Relaxed structures from a DFT study of Co on Ga's site at the threading screw (c-type) dislocation in GaN (P63mc)

They can include metastable forms and reference structures, such as a clean host or a free molecule. Learned potentials proposed many of the starting structures, and made any amorphous part.

The defect in the dipole's cell (CoGa335N336, charge +2, net moment 2 μB), relaxed in r2SCAN:
672
Lattice="17.5781 -19.2567 2.5678 20.6375 19.2567 -2.5087 0 0 10.3674" pbc="T T T"
N 15.376 13.3 -1.376
N 16.965 10.536 -1.333
N 23.311 10.562 -1.31
N 24.891 13.33 -1.296
N 20.137 10.553 -1.244
N 18.539 13.316 -1.183
N 21.716 13.326 -1.161
N 23.285 16.095 -0.99
Ga 13.755 8.696 -0.908
Ga 26.521 8.729 -0.902
N 20.105 16.087 -0.944
Ga 15.348 11.449 -0.789
Ga 15.354 5.951 -0.657
Ga 24.93 5.983 -0.693
Ga 16.946 8.703 -0.681
Ga 23.331 8.726 -0.676
Ga 24.922 11.475 -0.74
Ga 20.139 8.717 -0.601
Ga 18.536 11.46 -0.615
Ga 21.729 11.47 -0.6
Ga 16.931 14.208 -0.561
Ga 18.55 5.963 -0.512
Ga 21.741 5.975 -0.52
Ga 20.122 14.213 -0.457
Ga 23.315 14.221 -0.511
Ga 23.344 3.238 -0.355
Ga 16.967 3.213 -0.331
Ga 20.159 3.222 -0.284
N 4.251 3.232 -0.242
Ga 18.508 16.957 -0.234
Ga 21.694 16.964 -0.223
Ga 12.217 0.475 0
Ga 15.4 0.469 -0.018
Ga 18.589 0.47 -0.002
Ga 21.778 0.481 0.007
Ga 24.958 0.513 -0.021
N 32.799 3.213 -0.007
N 7.497 3.222 0.075
Ga 2.626 2.286 0.236
N 9.305 0.321 0.277
Ga 23.399 -2.266 0.393
Ga 5.824 2.28 0.366
Ga 34.448 2.263 0.381
N 28.267 -3.204 0.526
Ga 13.836 -2.284 0.467
N 9.051 5.947 0.514
N 31.226 5.968 0.456
N 29.575 3.222 0.617
Ga 26.596 -2.279 0.666
Ga 31.244 2.269 0.652
N 10.62 8.701 0.706
N 29.655 8.735 0.719
N 29.794 -5.965 0.832
Ga 24.983 -5.023 0.798
N 8.957 -3.149 0.769
N 10.733 3.213 0.824
Ga 32.868 5.025 0.837
N 7.428 -5.924 0.911
Ga 12.249 -5.034 0.891
Ga 10.652 -2.271 0.902
Ga 9.048 2.396 0.882
Ga 7.392 5.033 0.884
N 28.062 5.971 0.907
N 12.224 5.943 0.98
N 13.795 8.696 1.047
Ga 10.65 -7.773 1.127
Ga 26.565 -7.792 1.094
N 26.485 8.736 1.054
Ga 28.151 -5.031 1.221
N 31.38 -3.178 1.178
Ga 8.984 7.78 1.16
N 15.389 11.443 1.165
N 24.897 11.5 1.215
N 5.81 -3.164 1.315
N 26.49 3.186 1.315
Ga 29.707 5.036 1.293
N 15.378 5.921 1.3
N 24.906 5.958 1.262
N 16.967 8.689 1.273
N 23.315 8.723 1.278
N 18.551 11.467 1.339
Ga 9.064 -4.994 1.351
N 13.805 3.142 1.436
Ga 10.583 5.035 1.399
N 18.558 5.933 1.443
N 21.736 5.946 1.434
N 20.141 8.708 1.353
N 21.723 11.482 1.354
N 16.969 14.227 1.394
N 23.303 14.254 1.444
Ga 7.476 -7.773 1.486
Ga 29.741 -7.802 1.463
N 34.507 -3.168 1.532
Ga 12.166 7.789 1.545
Ga 28.114 7.809 1.527
N 20.131 14.239 1.497
Ga 29.731 -2.283 1.585
N 28.284 0.266 1.605
N 16.98 3.165 1.626
N 23.342 3.179 1.602
Ga 31.329 -5.051 1.71
N 7.172 -0.379 1.685
N 20.163 3.176 1.672
Ga 13.758 10.533 1.659
Ga 26.52 10.569 1.704
N 18.535 16.995 1.72
N 21.704 17.003 1.732
Ga 5.871 -5.036 1.78
N 4.162 -0.393 1.811
Ga 28.118 2.292 1.762
Ga 26.531 5.066 1.795
Ga 15.352 7.784 1.843
Ga 24.931 7.814 1.834
Ga 7.395 -2.275 1.889
N 1.014 -0.408 1.855
N 32.855 -0.384 1.873
N 36.051 -0.41 1.923
N 15.414 0.399 1.94
N 24.999 0.404 1.939
Ga 13.761 5.035 1.871
Ga 16.951 10.528 1.898
Ga 23.331 10.561 1.92
Ga 15.366 13.254 1.857
Ga 24.922 13.319 1.931
N 29.532 -0.329 1.951
N 12.247 0.319 1.964
N 18.598 0.417 1.954
N 21.792 0.421 1.964
Ga 18.548 7.791 1.995
Ga 21.74 7.805 1.993
Ga 20.139 10.547 1.986
Ga 18.539 13.287 2.047
Ga 12.229 2.252 2.053
Ga 16.958 5.043 2.095
Ga 23.343 5.06 2.07
Ga 21.728 13.302 2.068
Ga 4.238 -2.284 2.192
Ga 32.897 -2.302 2.176
N 2.618 2.349 2.192
Ga 20.152 5.051 2.156
Ga 23.311 16.056 2.238
N 15.387 -16.033 2.301
N 18.605 -16.026 2.252
N 17.017 -2.334 2.27
N 20.214 -2.326 2.259
Ga 8.78 0.356 2.304
Ga 15.39 2.293 2.313
Ga 24.944 2.314 2.265
N 34.434 2.339 2.34
N 5.809 2.37 2.316
Ga 20.119 16.042 2.284
N 13.832 -2.349 2.42
N 23.421 -2.325 2.351
Ga 18.573 2.3 2.391
Ga 21.759 2.308 2.388
N 16.998 -13.291 2.498
N 20.212 -13.289 2.511
N 18.614 -5.07 2.48
N 21.815 -5.064 2.536
N 13.786 -13.292 2.643
N 18.608 -10.55 2.602
N 17.01 -7.811 2.622
N 20.214 -7.808 2.615
N 15.416 -5.075 2.573
N 26.65 -2.361 2.63
Ga 2.591 0.46 2.593
Ga 5.702 0.468 2.599
N 31.222 2.405 2.632
N 23.427 -13.296 2.699
N 15.401 -10.551 2.675
N 21.816 -10.55 2.686
Ga 13.86 -0.453 2.745
Ga 17.014 -0.452 2.693
Ga 20.192 -0.446 2.697
Ga 23.375 -0.435 2.73
Ga 34.473 0.441 2.689
Ga 31.364 0.53 2.691
Ga 37.645 0.453 2.667
Ga 17.007 -16.974 2.801
N 13.809 -7.808 2.783
N 23.414 -7.803 2.761
N 12.223 -5.074 2.845
N 25.011 -5.057 2.753
Ga 26.535 -0.463 2.775
N 7.433 5.037 2.838
N 32.843 5.074 2.792
N 25.016 -10.554 2.924
N 12.198 -10.535 2.896
N 10.667 -2.361 2.872
N 8.978 2.222 2.851
Ga 18.618 -3.201 2.973
Ga 21.803 -3.192 3.017
Ga 4.198 3.209 2.983
Ga 15.414 -14.227 3.118
Ga 18.604 -14.222 3.058
N 10.608 -7.765 3.084
N 26.602 -7.802 3.05
Ga 15.445 -3.208 3.056
Ga 10.809 -0.498 3.079
N 9.032 7.762 3.118
Ga 21.791 -14.223 3.152
Ga 17.014 -11.471 3.231
Ga 20.2 -11.468 3.239
Ga 17.027 -5.96 3.195
Ga 20.208 -5.953 3.181
N 28.2 -5.067 3.179
Ga 24.991 -3.183 3.21
Ga 32.872 3.199 3.214
Ga 15.428 -8.718 3.331
Ga 18.612 -8.713 3.252
Ga 21.796 -8.71 3.325
Ga 23.387 -5.949 3.319
N 9.01 -4.977 3.314
Ga 12.297 -3.227 3.34
Ga 7.375 3.163 3.293
N 29.632 5.027 3.251
Ga 13.826 -11.468 3.376
Ga 23.383 -11.47 3.408
N 29.785 -7.803 3.419
N 7.432 -7.749 3.444
Ga 13.85 -5.967 3.37
N 10.631 4.972 3.363
Ga 24.972 -8.716 3.547
N 29.918 -2.49 3.518
N 12.206 7.755 3.503
N 28.068 7.795 3.484
Ga 12.238 -8.702 3.557
Ga 26.553 -5.961 3.627
N 13.788 10.532 3.614
Ga 10.649 -11.462 3.665
Ga 10.652 -5.932 3.714
N 31.409 -5.085 3.662
N 5.842 -4.975 3.738
N 27.969 2.21 3.718
Ga 8.98 5.925 3.74
Ga 31.288 5.946 3.683
N 26.485 10.566 3.66
Ga 28.18 -3.248 3.757
Ga 29.633 3.2 3.835
N 13.802 4.99 3.829
N 26.47 5.033 3.75
N 15.379 7.767 3.799
N 24.898 7.8 3.789
N 15.365 13.312 3.811
Ga 9.062 -8.692 3.887
Ga 28.149 -8.718 3.883
N 7.424 -2.159 3.85
N 18.554 7.781 3.949
N 21.726 7.795 3.947
Ga 10.572 8.698 3.934
Ga 29.701 8.721 3.946
N 16.961 10.541 3.852
N 20.135 10.555 3.94
N 23.31 10.563 3.874
N 24.89 13.33 3.887
Ga 9.063 -3.161 3.981
N 12.257 2.188 4.001
Ga 10.612 3.168 4.049
N 16.972 5.012 4.049
N 23.311 5.036 4.024
N 18.535 13.319 4.002
N 21.714 13.327 4.023
Ga 29.747 -5.979 4.058
Ga 7.473 -5.929 4.138
N 32.968 -2.273 4.126
N 4.247 -2.232 4.147
N 20.145 5.026 4.109
Ga 28.109 5.974 4.138
Ga 29.743 -0.722 4.163
N 24.88 2.274 4.216
Ga 12.165 5.941 4.208
N 20.102 16.088 4.241
N 23.283 16.095 4.194
N 15.392 2.248 4.267
N 18.567 2.264 4.345
N 21.736 2.273 4.341
Ga 13.754 8.702 4.275
Ga 26.52 8.729 4.282
Ga 31.38 -3.312 4.441
Ga 15.342 11.457 4.395
Ga 24.921 11.476 4.444
Ga 5.884 -3.177 4.542
N 2.635 0.5 4.546
N 5.836 0.534 4.53
Ga 26.515 3.243 4.526
Ga 15.354 5.954 4.528
Ga 24.926 5.985 4.491
Ga 16.944 8.707 4.503
Ga 23.33 8.727 4.508
N 16.979 -0.488 4.648
N 31.294 0.393 4.648
N 34.48 0.48 4.644
N 37.661 0.491 4.622
Ga 20.137 8.719 4.583
Ga 18.533 11.463 4.569
Ga 21.728 11.471 4.584
Ga 16.925 14.213 4.624
N 13.767 -0.499 4.7
N 20.166 -0.482 4.652
N 23.326 -0.476 4.684
N 26.4 -0.478 4.718
Ga 13.765 3.209 4.664
Ga 18.548 5.966 4.672
Ga 21.737 5.979 4.663
Ga 20.119 14.215 4.727
Ga 23.313 14.221 4.673
N 16.999 -16.918 4.758
Ga 34.517 -3.232 4.758
Ga 23.331 3.245 4.827
N 18.602 -3.225 4.928
Ga 7.474 -0.404 4.931
Ga 28.009 0.51 4.884
N 4.246 3.238 4.941
Ga 16.965 3.215 4.854
Ga 20.151 3.226 4.9
N 18.603 -14.177 5.013
N 15.391 -3.227 5.011
N 21.809 -3.222 4.973
Ga 4.24 -0.452 5.049
N 10.428 -0.351 5.037
Ga 18.504 16.959 4.951
Ga 21.692 16.965 4.962
N 15.401 -14.182 5.073
N 21.804 -14.173 5.105
N 17.006 -5.965 5.149
N 20.215 -5.964 5.135
Ga 1.045 -0.462 5.085
Ga 32.891 -0.51 5.091
N 17.005 -11.443 5.184
N 20.21 -11.441 5.192
N 18.611 -8.704 5.205
N 25.018 -3.217 5.168
Ga 36.077 -0.475 5.151
Ga 12.2 0.482 5.207
Ga 15.39 0.47 5.171
Ga 18.574 0.471 5.183
Ga 21.743 0.485 5.195
Ga 24.881 0.522 5.183
N 32.806 3.21 5.174
N 13.802 -11.444 5.33
N 15.404 -8.704 5.285
N 21.818 -8.708 5.279
N 13.794 -5.958 5.326
N 23.422 -5.964 5.276
N 12.159 -3.198 5.302
N 7.491 3.225 5.257
N 23.415 -11.459 5.362
N 9.242 0.415 5.406
Ga 2.625 2.288 5.42
Ga 15.412 -16.06 5.527
Ga 18.597 -16.051 5.479
N 12.197 -8.7 5.513
N 25.017 -8.72 5.504
Ga 17.01 -2.284 5.499
Ga 20.196 -2.279 5.487
N 10.606 -11.464 5.622
N 26.617 -5.957 5.585
Ga 23.378 -2.264 5.573
Ga 5.816 2.287 5.554
Ga 34.457 2.261 5.563
N 31.229 5.964 5.64
Ga 17.01 -13.302 5.726
Ga 20.193 -13.297 5.74
N 10.587 -5.933 5.673
Ga 18.612 -5.036 5.709
N 28.234 -3.159 5.715
Ga 13.825 -2.282 5.651
N 9.053 5.946 5.698
Ga 18.607 -10.545 5.832
N 9.018 -8.698 5.843
N 28.196 -8.728 5.84
Ga 20.205 -7.79 5.845
Ga 15.427 -5.038 5.803
Ga 21.797 -5.03 5.766
Ga 26.545 -2.232 5.833
Ga 31.254 2.26 5.822
N 29.573 3.205 5.786
Ga 13.83 -13.301 5.869
Ga 23.379 -13.311 5.924
Ga 15.423 -10.547 5.904
Ga 21.794 -10.547 5.915
Ga 17.019 -7.792 5.852
N 10.62 8.704 5.89
N 29.656 8.731 5.903
Ga 13.832 -7.792 6.012
Ga 23.389 -7.789 5.991
N 29.783 -5.951 6.014
Ga 24.975 -5.021 5.984
N 8.941 -3.145 5.956
N 10.737 3.213 6.02
Ga 32.871 5.022 6.02
Ga 12.237 -10.545 6.123
N 7.425 -5.924 6.093
Ga 12.242 -5.028 6.076
Ga 10.631 -2.268 6.115
Ga 9.042 2.395 6.074
Ga 7.39 5.035 6.067
N 28.067 5.967 6.092
Ga 24.978 -10.556 6.152
N 12.225 5.945 6.164
N 13.794 8.7 6.23
N 26.486 8.732 6.237
Ga 10.649 -7.773 6.311
Ga 26.565 -7.788 6.278
Ga 8.985 7.781 6.343
N 15.383 11.455 6.348
Ga 28.142 -5.005 6.395
N 31.337 -3.145 6.383
N 24.906 5.956 6.446
N 24.896 11.497 6.399
Ga 9.059 -4.994 6.537
N 5.808 -3.163 6.5
N 26.504 3.177 6.487
Ga 29.712 5.026 6.468
N 15.377 5.921 6.484
N 16.964 8.693 6.457
N 20.139 8.709 6.537
N 23.314 8.722 6.462
N 18.548 11.471 6.522
N 21.722 11.483 6.537
Ga 29.736 -7.792 6.646
N 13.804 3.136 6.625
Ga 10.585 5.036 6.59
N 18.557 5.934 6.627
N 21.735 5.947 6.618
N 16.961 14.237 6.578
N 23.302 14.254 6.628
Ga 7.474 -7.773 6.67
N 34.498 -3.162 6.716
Ga 12.166 7.79 6.73
Ga 28.115 7.806 6.711
N 20.128 14.242 6.681
Ga 29.699 -2.191 6.788
N 16.98 3.165 6.811
N 23.343 3.182 6.785
Ga 13.756 10.538 6.842
Ga 31.312 -5.034 6.893
N 7.163 -0.376 6.866
N 28.219 0.393 6.859
N 20.164 3.177 6.856
Ga 26.519 10.565 6.888
N 18.527 16.999 6.904
N 21.701 17.003 6.916
Ga 5.869 -5.035 6.963
N 1.013 -0.408 7.041
N 4.16 -0.391 7
Ga 28.141 2.327 6.989
Ga 26.533 5.06 6.971
Ga 15.351 7.785 7.027
Ga 24.931 7.812 7.018
Ga 15.355 13.27 7.038
Ga 7.388 -2.261 7.078
N 32.853 -0.369 7.064
N 36.05 -0.408 7.11
N 15.413 0.394 7.126
N 18.597 0.417 7.14
Ga 13.759 5.031 7.056
Ga 16.947 10.533 7.081
Ga 23.33 10.56 7.103
Ga 24.92 13.316 7.115
N 12.237 0.29 7.154
N 21.79 0.423 7.153
N 25 0.417 7.151
Ga 12.235 2.227 7.245
Ga 18.547 7.793 7.179
Ga 21.739 7.806 7.177
Ga 20.136 10.549 7.17
Ga 18.533 13.292 7.23
N 29.47 -0.255 7.287
Ga 16.958 5.042 7.279
Ga 20.151 5.052 7.34
Ga 23.342 5.061 7.255
Ga 21.725 13.303 7.251
N 18.606 -16.024 7.435
Ga 4.237 -2.283 7.375
N 20.213 -2.325 7.443
Ga 32.888 -2.289 7.357
N 2.616 2.349 7.376
Ga 24.95 2.323 7.45
Ga 23.309 16.056 7.421
N 15.391 -16.031 7.484
N 17.019 -2.336 7.454
N 23.415 -2.319 7.531
Ga 8.8 0.346 7.503
Ga 15.392 2.289 7.498
N 34.44 2.343 7.523
N 5.803 2.372 7.503
Ga 20.113 16.045 7.468
N 13.835 -2.362 7.602
Ga 18.574 2.3 7.575
Ga 21.762 2.309 7.572
N 16.999 -13.291 7.681
N 20.212 -13.286 7.695
N 18.616 -5.07 7.663
N 21.815 -5.061 7.721
N 13.788 -13.293 7.826
N 18.609 -10.549 7.786
N 17.011 -7.813 7.806
N 20.215 -7.807 7.799
N 15.419 -5.079 7.757
N 26.637 -2.291 7.818
Ga 2.59 0.461 7.778
Ga 5.709 0.469 7.783
N 31.236 2.42 7.807
N 23.427 -13.293 7.881
N 15.402 -10.553 7.858
N 21.817 -10.547 7.87
N 23.417 -7.798 7.946
N 25.014 -5.038 7.94
Ga 13.85 -0.463 7.925
Ga 17.014 -0.454 7.877
Ga 20.194 -0.445 7.882
Ga 23.388 -0.43 7.911
Ga 26.637 -0.368 7.932
Ga 34.468 0.445 7.876
Ga 31.347 0.545 7.875
Ga 37.644 0.454 7.853
Ga 17.01 -16.974 7.984
N 13.812 -7.816 7.965
N 12.231 -5.092 8.027
N 8.963 2.261 8.038
N 7.423 5.054 8.021
N 32.847 5.079 7.976
N 25.018 -10.552 8.108
N 12.199 -10.539 8.079
N 10.681 -2.424 8.07
Ga 18.604 -14.221 8.242
N 26.603 -7.796 8.234
Ga 15.448 -3.211 8.238
Ga 18.62 -3.202 8.156
Ga 21.804 -3.189 8.2
Ga 4.195 3.211 8.167
Ga 15.415 -14.227 8.302
Ga 21.79 -14.219 8.336
N 10.609 -7.772 8.268
Ga 10.717 -0.541 8.275
N 9.032 7.764 8.301
Ga 17.015 -11.471 8.414
Ga 20.201 -11.466 8.423
Ga 18.614 -8.713 8.435
Ga 17.029 -5.962 8.379
Ga 20.21 -5.952 8.364
N 28.197 -5.05 8.353
Ga 24.998 -3.155 8.385
Ga 32.88 3.205 8.398
N 29.638 5.031 8.43
Ga 15.431 -8.721 8.515
Ga 21.798 -8.707 8.508
Ga 23.392 -5.94 8.501
N 9.008 -4.996 8.496
Ga 12.309 -3.247 8.532
Ga 7.371 3.178 8.467
N 10.629 4.973 8.549
Ga 13.827 -11.47 8.559
Ga 23.383 -11.468 8.591
N 7.431 -7.755 8.627
N 29.783 -7.793 8.602
Ga 13.855 -5.977 8.553
Ga 12.239 -8.706 8.74
Ga 24.974 -8.712 8.731
N 12.206 7.752 8.687
N 28.069 7.796 8.667
Ga 10.65 -11.465 8.848
Ga 26.553 -5.953 8.807
N 31.392 -5.055 8.842
N 29.868 -2.386 8.763
N 13.792 10.525 8.797
N 26.486 10.565 8.844
Ga 10.656 -5.939 8.896
N 5.84 -4.983 8.921
Ga 28.163 -3.234 8.928
N 27.997 2.223 8.942
N 26.473 5.032 8.928
Ga 8.977 5.927 8.921
Ga 31.291 5.95 8.865
N 7.426 -2.183 9.036
Ga 29.655 3.211 9.027
N 13.8 4.987 9.013
N 15.381 7.763 8.982
N 24.899 7.799 8.973
Ga 9.062 -8.696 9.071
Ga 28.149 -8.714 9.067
N 18.556 7.778 9.132
N 21.728 7.792 9.13
Ga 10.573 8.696 9.117
Ga 29.702 8.721 9.13
Ga 29.742 -5.969 9.243
Ga 9.074 -3.181 9.155
N 12.244 2.18 9.191
Ga 10.569 3.147 9.191
N 16.974 5.01 9.233
N 23.316 5.031 9.208
Ga 7.472 -5.936 9.322
N 32.954 -2.252 9.304
N 4.248 -2.235 9.33
Ga 29.609 -0.582 9.331
N 20.148 5.023 9.293
Ga 28.11 5.974 9.319
N 24.902 2.273 9.403
Ga 12.162 5.936 9.391
N 15.392 2.247 9.452
N 18.572 2.263 9.529
N 21.748 2.27 9.525
Ga 31.357 -3.276 9.612
Ga 5.882 -3.187 9.723
N 2.638 0.498 9.731
N 5.862 0.521 9.72
Ga 26.532 3.248 9.722
N 16.992 -0.488 9.832
N 20.191 -0.48 9.838
N 31.206 0.425 9.85
N 34.443 0.481 9.831
N 37.65 0.49 9.807
Ga 13.759 3.206 9.843
N 17.001 -16.917 9.941
Ga 34.503 -3.221 9.942
N 13.784 -0.505 9.883
N 23.387 -0.478 9.868
N 26.594 -0.471 9.942
N 18.611 -3.224 10.112
Ga 7.506 -0.44 10.091
N 18.603 -14.176 10.196
N 15.4 -3.229 10.195
N 21.824 -3.217 10.158
Ga 4.248 -0.456 10.228
Co 27.937 0.698 10.202
N 15.403 -14.181 10.257
N 21.802 -14.17 10.289
N 17.01 -5.965 10.333
N 20.219 -5.962 10.319
N 25.044 -3.208 10.349
Ga 1.041 -0.461 10.268
Ga 32.835 -0.5 10.274
Ga 36.057 -0.471 10.332
N 10.5 -0.43 10.262
N 17.006 -11.443 10.368
N 20.21 -11.439 10.376
N 18.612 -8.703 10.389
N 23.412 -11.453 10.546
N 13.804 -11.442 10.514
N 15.406 -8.704 10.469
N 21.819 -8.704 10.463
N 13.8 -5.964 10.51
N 23.428 -5.96 10.458
N 12.181 -3.214 10.494
Ga 15.415 -16.058 10.711
Ga 18.597 -16.05 10.663
N 12.2 -8.7 10.696
N 25.017 -8.72 10.687
Ga 17.017 -2.283 10.683
Ga 20.207 -2.278 10.671
N 10.607 -11.461 10.805
N 26.623 -5.963 10.767
Ga 17.01 -13.301 10.91
Ga 20.192 -13.296 10.924
N 10.592 -5.935 10.856
Ga 18.615 -5.034 10.893
Ga 21.802 -5.028 10.949
Ga 18.607 -10.544 11.016
N 9.019 -8.697 11.027
N 28.198 -8.731 11.024
Ga 17.02 -7.791 11.036
Ga 20.206 -7.787 11.029
Ga 15.43 -5.039 10.986
Ga 13.833 -13.298 11.053
Ga 23.374 -13.303 11.108
Ga 15.424 -10.546 11.088
Ga 21.793 -10.543 11.099
Ga 13.835 -7.793 11.196
Ga 23.391 -7.787 11.174
Ga 24.977 -10.556 11.336
Ga 12.239 -10.544 11.306
